Simulation summary

[SevenNet-0 (machine-learned potential)] ordered NiGe₀.₂₅Si₀.₇₅ (Pmc2₁, no. 26): volume per atom = 12.6 Å3/atom
[PBE+D3(BJ)] InGaS2 (P-6m2), -3.6% uniaxial strain along [0001]: volume per atom = 23.0 Å3/atom
[vdW-DF-cx] ordered W₀.₅Mo₀.₅N (Pmm2, no. 25), -1.5% uniaxial strain along [100]: volume per atom = 10.1 Å3/atom
[CHGNet 0.3.0 (machine-learned potential)] Ge₂Sb₂Te₅ (GST-225) (Cm, no. 8), +1% biaxial strain in the (001) plane: volume per atom = 31.5 Å3/atom